Computed values

diamond cubic Si (Fd-3m), Au on Si's site next to interstitial O, charge 0, spin 1/2, about Cs symmetry, nucleus: Si with 4 Si at 2.35 to 2.36 Å, 2.36 Å from the atom with the most spin, mean of 2 alike; DD-PBE0 on HSE06 geometries (remark: the isotropic part lacks core polarization); isotropic ²⁹Si hyperfine coupling a: -14.6 MHz; axial ²⁹Si hyperfine coupling b (A∥ = a + 2b): -4.05 MHz